DFT results

Compound  Theory  Remark  d(ad–Ir), shortest, most stable site [Å]  Adatom height at the lowest-energy site, relative to the outermost atom of the clean surface [Å]  Bader charge in the most favourable adsorption site [e]  Adatom local spin magnetic moment, magnitude, by Hirshfeld analysis at the energetically most favorable site [Bohr magnetons]
a single Co adatom on Mo(110) with Ir in a quarter of its top layer  r2SCAN+rVV10  the added element's arrangement is assumed  2.39  1.54  -0.08  2.00